Simulation summary

Pd4AlGaS6 (P1)
functional: WC
remark: doubtful: it includes the strain energy of another functional's geometry
excess enthalpy over a mechanical mixture of Cm Pd<sub>2</sub>GaS<sub>3</sub> and Cm Pd<sub>2</sub>AlS<sub>3</sub>: 0.951 meV atom⁻¹